DFT results

| compound | space group | functional | result |
|---|---|---|---|
| ZrRuGa | P-62m | r²SCAN | mean Bader charge (Zr) 1.54 e; mean Bader charge (Ru) -1.40 e; mean Bader charge (Ga) -0.14 e |
| Ti2Ni9Pd | P4/mmm | r²SCAN | magnetisation 0.17 T; spin polarisation at Fermi level -63 % |
| Sc6AlBi2 | P-62m | r²SCAN | absorption of a small sphere in water (400 to 700 nm) 16 μm²/μm³; absorption of a small sphere in water (700 to 1350 nm) 4.7 μm²/μm³ |
| Pd4SnSe8 | F-43m | r²SCAN | interband ε2 (3 eV) 10; interband ε2 (5 eV) 5.0 |
| C16H14MnN3O4 | P-1 | r2SCAN+rVV10 | electron mass (at 2° from a) 5.8 m_e; electron mass (at 6° from b) 16 m_e |
| SrSnAs | P4/nmm | r2SCAN+rVV10 | field gradient Vzz (As) 18.1 ×10²¹ V/m²; field gradient's asymmetry (As) 0.00; quadrupole coupling size (As) 136 MHz; highest NQR line (As) 68.0 MHz |
| C26H46Si2 | P-1 | r2SCAN+SOC | valence spin splitting 0.00 meV; valence spin splitting coefficient α 0.00 eV Å; conduction spin splitting 0.00 meV; conduction spin splitting coefficient α 0.00 eV Å |
| C8H24Br2N4 | P21/c | r2SCAN+rVV10 | mean Bader charge (C) 0.25 e; mean Bader charge (H) 0.17 e; mean Bader charge (N) -1.14 e; mean Bader charge (Br) -0.74 e |